{"compound": "bare Al(111)", "system": "surface Al atom (bonded to 6 Al, and to Cl and W of the adsorbate; 0.3 Å above the adsorbate-free surface's top heavy atom) beside the adsorbed product of the step WCl5 → WCl4* + Cl*, coverage 0.91 per nm²", "method": "r2SCAN+rVV10", "remark": "the product may have lower forms", "shortest Al-Al bond distance [Å]": 2.80, "longest Al–Al bond length [Å]": 2.88, "distance from surface Al to the bonded Cl atom of the adsorbate [Å]": 2.32, "distance from surface Al to the bonded W atom of the adsorbate [Å]": 2.94}